r²SCAN predicts that Nb2 Sc1 Tc2 in I4/mmm, No. 139 has a V/N of 16.9 Å³ per atom.
r²SCAN predicts that Cd1 Mo4 S8 in P6_3/mmc, No. 194 has a V/N of 24.2 Å³ per atom.
r2SCAN+rVV10 gives Ba2 La12 Pd1 Te13 in R-3, No. 148 (remark: the magnetic order is undecided) a largest atom-resolved magnetic moment of 0.06 Bohr magnetons, a volume magnetization μ_0M of 0.01 T and an absolute spin polarisation at the Fermi level of 7 %.
r²SCAN predicts that the (110) surface of BeZnGe2As4 in Pc (remark: may be polar) has a γ_surf of 0.73 J/m^2.
r2SCAN+rVV10 predicts that Ba2 Hf1 O6 Pd1 in Fm-3m, No. 225 has a magnetization M of 0.00 μB/atom.
r²SCAN predicts that a (0001) slab of C1 Pb2 Zr2 in P-3m1, No. 164 (remark: on (0001), next to Pb) has a r2SCAN H2(g) dissociative chemisorption barrier of 1.35 eV, an E_TS for H2 dissociation in r2SCAN of 1.35 eV and a dissociative chemisorption energy of H2 with fragments on neighbouring sites at the r²SCAN level of 0.84 eV.
r²SCAN gives Be2 N4 Ti3 in R-3m, No. 166 a calculated energy gap of 0.00 eV.
r²SCAN gives the (21-34) surface of Mg13Al2O16 in R-3m a γ_surf of 1.81 J/m^2.
r²SCAN predicts that BaAl4O7 in Pnma has a calculated energy gap of 5.06 eV.
G0W0 with the Bethe-Salpeter equation (from r2SCAN) predicts that B1 Br7 F4 Ga1 Rb7 in R3m, No. 160 has a calculated optical energy gap from BSE on top of G0W0 of 5.29 eV, a lowest zero-momentum exciton energy E_X (G0W0/BSE) of 5.29 eV and a calculated E_b of the optical-gap exciton of 1.27 eV.
GW (G0W0 from r2SCAN) gives KVO2(OH)2 (potassium dihydrogen orthovanadate) in Fdd2, No. 43 a calculated energy gap of 6.99 eV.
r²SCAN predicts that a (1 1 2) slab of La1 P2 Rh2 in P4/nmm, No. 129 has a γ_surf of 1.07 J/m^2.
r²SCAN predicts that MgPd2In2 in P-3m1 has a V/N of 19.3 Å³ per atom.
r²SCAN gives Al1 B1 O4 Rb2 in P-6, No. 174 a magnetization M of 0.00 μB/atom.
r2SCAN+rVV10 predicts that a (1 0 1) slab of trirutile Al2TeO6 has an ionisation energy of 7.44 eV.
r²SCAN predicts that Al1 Ba16 Gd1 O40 Sc14 in Pm, No. 6 has a calculated density of 5.38 g/cm^3, a formation energy with respect to competing phases of 40 meV atom⁻¹ and a cohesive energy (E_coh) of 6.31 eV per atom.
r²SCAN gives Al1 Si1 Y1 in I4_1md, No. 109 a shear modulus μ of 61 GPa and a Young's modulus of 149 GPa.
GGA-PBEsol predicts that the (013) surface of Lu2Co2Ga in Immm (no spin) has an electron work function of 3.63 eV.
r²SCAN predicts that a (0 1 1) slab of Al2 Cu1 N4 P1 in Pnma, No. 62 has a γ_surf of 1.89 J/m^2.
r2SCANh predicts that Ag2S (disilver sulfide) in P2_12_12_1, No. 19 has a calculated minimum direct band gap of 1.02 eV, a calculated density of 6.86 g/cm^3 and a formation energy with respect to competing phases of 15 meV atom⁻¹. In the lab, Ag2S (P21/c) shows a band gap of 1.1 eV. In the lab, Ag2S (argentite) shows a density of 7.1 g/cm³ (printed as specific gravity).
optB86b-vdW predicts that InSbSe in P3m1 has a V/N of 31.1 Å³ per atom.
r²SCAN predicts that spinel magnesium gallium oxide has a formation enthalpy of -2.37 eV per atom.
r²SCAN gives RuGa2 in Fddd a V/N of 14.0 Å³ per atom.
G0W0 from r2SCAN gives Ba2Mo2O4(OH)F7 in P1 (gap: G0W0) a calculated minimum direct G0W0 band gap without excitonic effects of 6.43 eV.
HSE06, as a correction to r2SCAN+rVV10 predicts that a (0 0 1) slab of LiMnO4 (lithium permanganate) in C2/m, No. 12 has a HSE06 ionization potential of 9.49 eV and a hybrid-functional (HSE06) electron affinity at the most stable facet of 6.76 eV.
r2SCAN+U gives AuVMoO6 in P21/m a formation enthalpy of -1.71 eV per atom.
r²SCAN gives Cd1 Mg1 Te2 in I-42d, No. 122 a magnetization M of 0.00 μB/atom.
r2SCAN+rVV10 gives Bi2 Sr5 Te2 in R3, No. 146 a shear modulus μ of 20 GPa and a Young's modulus of 49 GPa.
r²SCAN predicts that Ge6 O27 Pr10 in P1, No. 1 (remark: 4f levels left out) has a calculated energy gap of 4.20 eV.
RPBE predicts that B1 Pd5 in P2_1/c, No. 14 has an adsorption energy of atomic oxygen at the GGA-RPBE level of 0.60 eV, an adsorption energy of CO calculated with the RPBE functional of -1.25 eV and a RPBE adsorption energy of O relative to that of CO of 1.85 eV.
r2SCAN+rVV10 gives Sn(SeO3)2 in Pa-3 a formation enthalpy of -1.19 eV per atom.
r²SCAN predicts that Ba3TiO5 in P4/mmm has a magnetization M of 0.00 μB/atom.